We ran PBEsol on HSE06 geometries on vanadium (V, which isn't a vacancy) on Si's site next to interstitial H in 4H-SiC (space group P63mc) (4H polytype, charge -1, spin 1/2, on the hexagonal site of Si, about Cs symmetry, nucleus: H with 1 V at 1.66 Å and 2 Si at 1.86 to 1.91 Å, part of the defect, 1.66 Å from the atom with the most spin) (remark: a mean over unlike nuclei or directions) and found that its ¹H isotropic hyperfine coupling constant is -21.3 MHz, its ¹H anisotropic hyperfine constant b (A∥ = a + 2b) is 14.5 MHz and its net spin within the atom's Voronoi cell is 0.030 electrons. We ran HSE06 ΔSCF on r2SCAN geometries on a Zn atom (neighbours O at 1.88, 1.90 and 1.93 Å; nearest metal Zn at 2.95 Å; 2.45 Å from the defect) at an O vacancy (charge +2; the missing O was bonded to 4 Zn; nearest metals Zn at 1.9 Å, Zn at 2.1 Å, Zn at 2.4 Å, Zn at 2.9 Å and Zn at 2.9 Å) in amorphous In-Zn oxide (In:Zn = 1:3) (remark: not checked against measurements; a learned potential made the glass; without the cell's charged background, about 0.2 eV higher per unit of positive charge) and found that its EB(Zn 2p) − ⟨EB(Zn 2p, defect-free film)⟩ is 0.70 eV. When the gas-phase reaction WO(NH₂)₂F₂ + NH₃ → WO(NH₂)₃F + HF is calculated with r2SCAN-D4//ωB97X-D3(BJ) (remark: the same calculation in ωB97M-V missed its lab check on activation energies; the saddle lies below the separated products), the activation enthalpy ΔH‡ at 298 K for the singlet pathway from isolated reactants is 30.3 kJ/mol. When Ti_Zr–La_Zr in monoclinic ZrO₂ (space group No. 14) (charge 0, spin 1/2, about C1 symmetry, nucleus: O with 3 Zr at 2.06 to 2.14 Å, 2.68 Å from the atom with the most spin) is calculated with PBEsol on HSE06 geometries (remark: a lower, rearranged state exists; the sign means little, as η is near 1), the ¹⁷O NQCC is -0.35 MHz. We ran HSE06-D3(BJ)//r2SCAN+rVV10 on the reaction PH2C(CH3)3(g) → PHC(CH3)3* + H* (dissociative adsorption) at the two atoms of one dimer (bare Ge and bare Ge) on bare Ge(001)-2×1 surface (periodic surface cell, 2.56 nm²) (remark: r2SCAN+rVV10 missed its lab check on barriers) and found that its activation energy from the adsorbed state is 1.01 eV, its TS energy vs. separated reactants is -0.68 eV and its Ea,rev is 1.15 eV. We ran r2SCAN+rVV10 on rev-vdW-DF2 geometries on an ordered monolayer of the carboxylic acid C12H24O2 (R-COOH → RCOO* + H*, R = undecyl, H* on a surface anion) on bare wurtzite ZnO(10-10) (remark: this kind of calculation missed its lab check) and found that its surface coverage that minimizes the energy per molecule (out of 2.98, 3.98 and 4.47) is 2.98 molecules/nm². When the band of the bend of OH bonded to Si (the highest in wavenumber of 3 such; one mode per cell) at the reacting site before the step O-H* + SiMe3(OEt) → O-SiMe2(OEt)* + CH4 on a-SiO₂ (4.1 OH/nm²) (supercell cross-section 1.5 nm²) is calculated with r2SCAN+rVV10 (remark: not checked against measurements; one small patch, and a learned potential made the glass), the per-cell infrared absorption intensity for light polarized normal to the surface is 29 km/mol. When an O atom (bonded to 1 In and 2 Ga; to 2 Ga without the defect; 2.86 Å from the defect) at an O vacancy holding one H (charge +1; as H on metal; the missing O was bonded to 1 In and 2 Zn; nearest metals Zn at 1.9 Å, In at 1.9 Å, Zn at 1.9 Å, Ga at 3.5 Å and Ga at 3.7 Å) in a-In–Ga–Zn–O with cation ratio In:Ga:Zn = 1:2:1 is calculated with r2SCAN meta-GGA (remark: such values missed their lab check; a learned potential made the glass; includes a lasting rearrangement of the glass), the nuclear quadrupole coupling constant C_Q of ¹⁷O is 4.73 MHz and the quadrupolar asymmetry is 0.41.